DFT results

At the B2GP-PLYP-D3(BJ)//ωB97X-D3(BJ) level, dissociative electron ionisation of an isolated CClI3 molecule giving neutral CI3, Cl⁺ and 2 outgoing electrons (remark: this method's mean absolute error is over its lab check's limit) shows a thermochemical threshold energy at 0 K of 15.66 eV.